DFT results

formula, system, theory, remark, thermodynamic transition level ε(-1/-2) relative to the 4H-SiC valence band maximum [eV], EC − E(-1/-2) for 4H-SiC [eV], "ε(-1/-2) − E_VBM, a-SiO2 [eV]", trap level (-1/-2) below EC of a-SiO2 [eV]
interstitial C near the interface of SiO2 on the polar faces of 4H-SiC, "0.9 Å into the amorphous SiO2 from interface 1, the Si face, (0001), of 4H-SiC against SiO2, bonded to 1 C + 1 O + 1 Si at charge +2, bonded to 1 C + 2 Si at charge -2", HSE06, one site in one model; the defect moves or rebonds away from this site; this method missed its lab check, 3.11, 0.02, 5.33, 2.14